AgGaO<sub>4</sub>Zn<sub>2</sub> [I-42m] by DFT-HSE06 -> calculated largest gap near E<sub>F</sub> 1.649 eV, calculated energy gap between occupied and unoccupied states 1.649 eV
In<sub>3</sub>PdZr<sub>12</sub> [P4/mmm], Ti<sub>Zr</sub> (site 3 of 5), Ti doping level: 8.33% by DFT-r2SCAN -> a-axis length 4.411 Å, c 17.66 Å, average nearest-neighbor distance at the 12-coordinate dopant site 3.098 Å, relative change in volume per atom -1.614 %
Br<sub>2</sub>Pb<sub>3</sub>S<sub>2</sub> [C2/m] by MACE-MPA-0 (machine-learned potential) -> K<sub>0</sub> 14 GPa
Cd<sub>5</sub>S<sub>4</sub>Se [R-3m] by MACE-MPA-0 (machine-learned potential) -> E<sub>form</sub> -0.50 eV/atom
STi<sub>3</sub> [Cmcm] by TM -> density of states N(E) averaged over approximately E<sub>F</sub> ± 0.2 eV 0.741 states/eV per atom
La2Sb [P4/nmm], (100) surface, 9.2 Å film by DFT-r2SCAN -> density of states N(E) averaged over approximately E<sub>F</sub> ± 0.2 eV 1.281 states/eV per atom
Cr<sub>8</sub>Mo [I4/mmm] by DFT-PBEsol -> density of states N(E) averaged over approximately E<sub>F</sub> ± 0.2 eV 0.691 states/eV per atom, G<sub>Hill</sub> 127.7 GPa, VRH-averaged elastic modulus E 332.3 GPa, C11 513.1 GPa, C12 162.0 GPa, C13 160.6 GPa
K2VBr6 [C2/m] by DFT-PBEsol -> cell volume per atom 29.2 Å³/atom
AlCOY [R-3m], V<sub>Al</sub><sup>0</sup>, 32-atom supercell by DFT-r2SCAN -> total magnetic moment per cell 1 μ_B, maximum site-projected spin moment 0.235 μ_B
AuKRbSb [Amm2], Sn<sub>Sb</sub> (10-fold site), 1 in every 8 substituted by DFT-r2SCAN -> a-axis length 6.852 Å, cell parameter along the b axis 10.76 Å, c 7.902 Å, average nearest-neighbor distance at the 2-coordinate dopant site 2.654 Å, relative change in volume per atom 0.797 %
HfMoN2 [P-6m2] by PET-OMAD-S (machine-learned potential) -> E<sub>form</sub> -1.10 eV/atom
Mg12AuIn3 [P4/mmm], neutral Ar interstitial, 32-atom cell, from the pure elements by DFT-r2SCAN -> E<sub>form</sub> 5.02 eV